{"formula": "NiAl", "sg": "Pm-3m", "case": "K on Al's site, rich limits set by the pure elements or spontaneous vacancies, ignoring other compounds", "xc": "optB86b-vdW on r²SCAN geometries", "remark": "not checked against measurements", "solution energy (Ni-rich, K from bulk K) [eV]": 4.38, "solution energy (Al-rich, K from bulk K) [eV]": 5.44}
{"formula": "Zr", "sg": "P63/mmc", "case": "F interstitial, lowest-energy site, F coordinated by 6 Zr, relative to gas-phase F2", "xc": "r2SCAN meta-GGA", "remark": "not checked against measurements", "solution energy (without zero-point energy) [eV]": -4.24, "solution energy (with zero-point energy) [eV]": -4.22}
{"formula": "Ti interstitial in a-HfSiO4", "case": "q = +3, E_F = E_g/2 above the VBM, average of the lowest-energy sites of all cells", "xc": "r2SCAN meta-GGA", "remark": "not checked against measurements; a learned potential made the glass", "solution energy (against bulk Ti) [eV]": -1.86, "solution energy (against a free Ti atom) [eV]": -6.51}
{"formula": "Au", "sg": "Fm-3m", "case": "F interstitial, lowest-energy site, F coordinated by 4 Au, relative to gas-phase F2", "xc": "r2SCAN meta-GGA", "remark": "not checked against measurements", "solution energy (without zero-point energy) [eV]": -0.20, "solution energy (with zero-point energy) [eV]": -0.18}
{"formula": "amorphous SiO2 structure of typical density obtained via bond-switching moves", "case": "one HF molecule, energetically preferred site in one glass model, centered 2.49 Å from the nearest atom of the unperturbed network, closest approach H–O at 1.62 Å", "xc": "PBE0-D3(BJ) on r²SCAN+rVV10 geometries", "remark": "not checked against measurements; the glass is a bond-switching model", "solution energy (from the free gas, negative if bound) [eV]": -0.45}
{"formula": "borosilicate glass with four B to 15 Si (modelled as Si30B8O72)", "case": "one triplet O2 molecule, at one cell's lowest site, centred 3.38 Å from the nearest atom of the undisturbed glass, closest contact O to O 3.15 Å", "xc": "rev-vdW-DF2 on r²SCAN+rVV10 geometries", "remark": "not checked against measurements; the glass is a bond-switching model; the search can miss sites where the gas takes an electron or reacts", "solution energy (from the free gas, negative if bound) [eV]": -0.27}
{"formula": "TiSi", "sg": "Pnma", "case": "bound He–vacancy pair, with the vacancy on the Ti site,, He coordinated by 7 Si and 6 Ti, vacancy formation energy included, He referenced to He gas and removed Ti to elemental Ti", "xc": "r2SCAN meta-GGA", "remark": "not checked against measurements", "solution energy (without zero-point energy) [eV]": 4.47, "solution energy (with zero-point energy) [eV]": 4.57}
{"formula": "Ta2N", "sg": "P-31m", "case": "substitutional In impurity at the Ta site, chemical potentials bounded by the elemental phases or spontaneous vacancy formation, competing compounds not considered", "xc": "PBEsol on r²SCAN geometries", "remark": "not checked against measurements", "solution energy (Ta-rich, In from bulk In) [eV]": 3.30, "solution energy (N-rich, In from bulk In) [eV]": 1.71}